First-principles data

formula  system  functional  walk-off angle ρ for the best phase-matched direction at 800 nm [°]  optical birefringence at 800 nm  short-wavelength phase-matching limit of the SHG output [nm]
ferroelectric sodium nitrite  wavelength: 800  crystal optics for second-harmonic generation (r2SCAN+rVV10's bands, shifted to HSE06's gap)  9.4  0.242  291